First-principles data

With r2SCAN, we obtain for β-germanium(IV) nitride (P6_3/m) a C11 of 319 GPa, a C12 of 164 GPa, a C13 of 97.4 GPa, a C33 of 436 GPa and a C44 of 72.4 GPa. Calculations on monoclinic Ga2RuY2 (C2/m) with r2SCAN yield a C44 of 50.7 GPa, a C55 of 34.6 GPa, a C66 of 44.5 GPa, a C15 of -11.9 GPa, a C25 of 10.6 GPa and a C35 of -1.8 GPa. Calculations on monoclinic RuMgLa (C2/m) with r2SCAN yield a C11 of 105 GPa, a C12 of 52.1 GPa, a C13 of 50.1 GPa, a C22 of 84.0 GPa, a C23 of 42.9 GPa and a C33 of 80.2 GPa. With r2SCAN, we obtain for orthorhombic Ti2Ca3O7 (Imm2) a C11 of 300 GPa, a C12 of 103 GPa, a C13 of 67.3 GPa, a C22 of 277 GPa, a C23 of 94.4 GPa and a C33 of 161 GPa.